Computed values

triclinic Ba2ZnScB3O9 (P-1, triclinic) by HSE -> computed band gap 6.0 eV
triclinic C13H10FNO (P-1, triclinic) by HSE -> computed band gap 4.1 eV